Simulation summary

With r²SCAN+rVV10, we obtain for a free-standing (112) film of 8 cation layers cut from tetragonal (P42/nmc) HfO2 (indexed on a 3.6 × 3.6 × 5.2 Å cell, with 3 NH3 taken up on each face per 36 Å² cell) (remark: not checked against measurements; the film left that phase as it relaxed, and what it became depends on the search) an excess energy per surface area (mean of both faces, relative to the crystal and free NH3 at 0 K) of 0.045 J/m².
Calculations on the reaction O-AlH2(NEtMe2)* + NH3 → O-AlH(NH2)(NEtMe2)* + H2 (co-reactant's ligand exchange; following O-H* + AlH3(NEtMe2) → O-AlH2(NEtMe2)* + H2; the grafted Al is bonded to one O of the surface) on (101)-oriented alpha-cristobalite SiO₂ with a silanol number of 4.9 OH/nm2 (all single silanols) (A_cell = 1.63 nm²) with r²SCAN+rVV10 yield a lower bound on the transition state's imaginary frequency of 218 cm-1.